- GaInN2(100) in No. 115: DFT (r2SCAN) surface energy γ 1.7 J m-2
- Al3H4F5(11-2) in No. 15: DFT (r2SCAN) surface energy γ 0.8 J m-2
- Ta2Hf5C6O2(0001) in No. 164: DFT-PBEsol surface energy γ 0.0 J m-2
- CuGeP14(001) in No. 2: DFT (r2SCAN) surface energy γ 0.2 J m-2